1. oxygen vacancy in amorphous Ga–Zn–O (Ga:Zn = 1:1), O environment 2Ga + 2Zn, 5-site mean: HSE06 hybrid DFT (remark: a learned potential made the glass; not checked against measurements) lowest one-hop vacancy diffusion barrier, q = +2 0.74 eV
2. H interstitial in amorphous Sn-Zn-O (Sn:Zn = 1:2), averaged over 3 sites with the hydroxyl O coordinated by 2 Sn and 1 Zn: HSE06 hybrid DFT (remark: a learned potential made the glass; not checked against measurements) minimum single-hop proton migration barrier to another O, q = +1 0.61 eV
3. O_i in a-In-Ga-Zn-O (In:Ga:Zn = 2:1:3), averaged over sites: DD-PBE0 (remark: a learned potential made the glass; not checked against measurements; it may sooner change its charge at some sites; a lower hop is often missed; the sites that gave a value needn't be typical) lowest single-hop barrier (charge -2, the spare oxide ion moves on) 0.99 eV
4. single H trapped at an O vacancy in amorphous In–Hf–O with an In:Hf cation ratio of 5:1, averaged over sites: HSE06 (relaxed in HSE06) (remark: a learned potential made the glass; not checked against measurements; in r2SCAN it would probably ionise first at some sites) smallest single-jump barrier for metal-bonded H to form a hydroxyl group, charge state +1 1.23 eV
5. Cl_i in a-In-Ga-Zn-O (In:Ga:Zn = 1:2:1), averaged over sites: HSE06 hybrid DFT (remark: a learned potential made the glass; not checked against measurements; a lower hop is often missed; one hop doesn't show how mobile it is) lowest Em for one Cl hop, q = -1 1.30 eV
6. Cl interstitial in amorphous In-Zn-O (In:Zn = 1:2), averaged over sites: r2SCAN meta-GGA (remark: a learned potential made the glass; not checked against measurements; a lower hop is often missed; one hop doesn't show how mobile it is; the sites that gave a value needn't be typical) lowest Em for one Cl hop, q = -1 1.05 eV
7. single H trapped at an O vacancy in amorphous In–Sc–O with an In:Sc cation ratio of 5:1, averaged over sites: r2SCAN meta-GGA (remark: a learned potential made the glass; not checked against measurements; in r2SCAN it would probably ionise first at some sites) smallest single-jump barrier for metal-bonded H to form a hydroxyl group, charge state +1 1.47 eV
8. O interstitial in amorphous In-Ga-O (In:Ga = 3:1), averaged over sites: DD-PBE0 (remark: a learned potential made the glass; not checked against measurements; it may sooner change its charge at some sites; a lower hop is often missed) lowest single-hop barrier (charge -2, the spare oxide ion moves on) 0.91 eV
9. O_i in a-In-Ga-Zn-O (In:Ga:Zn = 2:3:1), averaged over sites: DD-PBE0 (remark: a learned potential made the glass; not checked against measurements; it may sooner change its charge at some sites; a lower hop is often missed) lowest single-hop barrier (charge -2, the spare oxide ion moves on) 0.86 eV
10. oxygen vacancy in amorphous In–Zn–O (In:Zn = 2:1), averaged over sites: HISS (remark: a learned potential made the glass; not checked against measurements; only 7 of 32 sites gave a value; in r2SCAN it would probably ionise first at most sites; a larger cell would probably lower r2SCAN's barrier at most sites) lowest one-hop vacancy diffusion barrier, q = 0 1.66 eV
11. Cl interstitial in amorphous In-Ga-O (In:Ga = 1:5), averaged over sites: HSE06 hybrid DFT (remark: a learned potential made the glass; not checked against measurements; a lower hop is often missed; one hop doesn't show how mobile it is) lowest Em for one Cl hop, q = -1 1.27 eV